Calculated properties

According to r2SCAN+rVV10, charge-compensated W-doped polar orthorhombic HfO₂ (Pca2_1) with W on 12.5% and vacancies on 6.25% of the cation sites (σ = 0, Hf₂₆W₄O₆₄ SQS (one configuration), monodomain, direction 1 = longest axis, direction 3 = +P defined from the fluorite structure) (remark: not checked against measurements) has an effective piezoelectric coefficient d33,f of a clamped film along c of -5.52 pm/V.

According to PBEsol, wurtzite Al0.75Sc0.25N with Ga on 16.7% of the cation sites ((0001) film at -3% biaxial strain, one quasi-random Al28Sc12Ga8N48 cell, single domain) (remark: the same calculation in r2SCAN+rVV10 missed its lab check) has an out-of-plane d33,f of a substrate-clamped film of 3.84 pm/V.

At the LDA level, wurtzite AlN co-doped with Mg (16.7% of cation sites) and Ta (8.33% of cation sites) ((0001) film, εxx = εyy = -3%, single SQS cell (Al₃₆Mg₈Ta₄N₄₈), single ferroelectric domain) (remark: the same calculation in r2SCAN+rVV10 missed its lab check) shows an out-of-plane d33,f of a substrate-clamped film of 3.56 pm/V.

At the r2SCAN+rVV10 level, Mg-doped polar orthorhombic Hf₀.₅Zr₀.₅O₂ (Pca2₁) with Mg on 3.12% of cation sites and charge-compensating vacancies on 1.56% of O sites (film orientation (111), biaxial strain -1%, alloy model: one Zr₁₆Hf₁₅MgO₆₃ SQS, domain state: single, tensor axes: 1 = long axis, 3 = P direction from the fluorite reference) (remark: not checked against measurements) shows an out-of-plane d33,f of a substrate-clamped film of -2.47 pm/V.

According to PBEsol, wurtzite Al₀.₇₅Sc₀.₂₅N alloyed with La at 8.33% of the cation sites ((0001) film, εxx = εyy = +3%, single SQS cell (Al₃₂Sc₁₂La₄N₄₈), single ferroelectric domain) (remark: the same calculation in r2SCAN+rVV10 missed its lab check) has an out-of-plane d33,f of a substrate-clamped film of 22.27 pm/V.

According to LDA, wurtzite GaN alloyed with Lu at 8.33% of the cation sites ((0001) film, εxx = εyy = -2%, single SQS cell (Ga₄₄Lu₄N₄₈), single ferroelectric domain) (remark: the same calculation in r2SCAN+rVV10 missed its lab check) has an out-of-plane d33,f of a substrate-clamped film of 1.74 pm/V.

At the LDA level, Pca2₁ Hf₀.₅Zr₀.₅O₂ with 6.25% Sn on the cation sites (film orientation (001), biaxial strain -2%, alloy model: one Hf₁₅Zr₁₅Sn₂O₆₄ SQS, domain state: single, tensor axes: 1 = long axis, 3 = P direction from the fluorite reference) (remark: not checked against measurements) shows an out-of-plane d33,f of a substrate-clamped film of -2.70 pm/V.

According to PBEsol, wz-Al₀.₇₅Sc₀.₂₅N with Si and compensating vacancies on 6.25% and 2.08% of the cation lattice sites, respectively ((0001) film, εxx = εyy = +3%, single SQS cell (Al₃₂Sc₁₂Si₃N₄₈), single ferroelectric domain) (remark: the same calculation in r2SCAN+rVV10 missed its lab check; functionals disagree widely) has an out-of-plane d33,f of a substrate-clamped film of 35.68 pm/V.

According to LDA, wurtzite AlN with Zn on 16.7% of the cation sites and Hf on 16.7% of the cation sites ((0001) film at -2% biaxial strain, one quasi-random Al32Zn8Hf8N48 cell, single domain) (remark: the same calculation in r2SCAN+rVV10 missed its lab check) has an out-of-plane d33,f of a substrate-clamped film of 5.93 pm/V.

According to PBEsol, wurtzite AlN ((0001) film at +2% biaxial strain, single domain) (remark: not checked against measurements) has an out-of-plane d33,f of a substrate-clamped film of 6.80 pm/V.

At the r2SCAN level, wurtzite AlN with Mg on 16.7% of the cation sites and Hf on 16.7% of the cation sites ((0001) film at -1% biaxial strain, one quasi-random Al32Mg8Hf8N48 cell, single domain) (remark: the same calculation in r2SCAN+rVV10 missed its lab check) shows an out-of-plane d33,f of a substrate-clamped film of 7.59 pm/V.

According to LDA, wurtzite GaN with Y on 8.33% of the cation sites ((0001) film at -1% biaxial strain, one quasi-random Ga44Y4N48 cell, single domain) (remark: the same calculation in r2SCAN+rVV10 missed its lab check) has an out-of-plane d33,f of a substrate-clamped film of 2.83 pm/V.

At the r2SCAN level, wurtzite Al₀.₆₇Sc₀.₃₃N alloyed with Ga at 8.33% of the cation sites ((0001) film, εxx = εyy = -3%, single SQS cell (Al₂₈Sc₁₆Ga₄N₄₈), single ferroelectric domain) (remark: the same calculation in r2SCAN+rVV10 missed its lab check) shows an out-of-plane d33,f of a substrate-clamped film of 4.50 pm/V.

According to r2SCAN+rVV10, wurtzite GaN alloyed with La at 16.7% of the cation sites ((0001) film, εxx = εyy = -3%, single SQS cell (Ga₄₀La₈N₄₈), single ferroelectric domain) (remark: this method missed its lab check) has an out-of-plane d33,f of a substrate-clamped film of 1.51 pm/V.

According to LDA, wurtzite GaN with Gd on 33.3% of the cation sites ((0001) film at +2% biaxial strain, one quasi-random Ga32Gd16N48 cell, single domain) (remark: the same calculation in r2SCAN+rVV10 missed its lab check) has an out-of-plane d33,f of a substrate-clamped film of 9.77 pm/V.

At the r2SCAN+rVV10 level, polar orthorhombic (Pca21) HfO2 with In on 6.25% of the cation sites and compensating vacancies on 1.56% of the O sites ((001) film at 0% biaxial strain, one quasi-random Hf30In2O63 cell, single domain, axis 1 the long one and 3 along the polarization as counted from fluorite) (remark: not checked against measurements) shows an out-of-plane d33,f of a substrate-clamped film of -2.92 pm/V.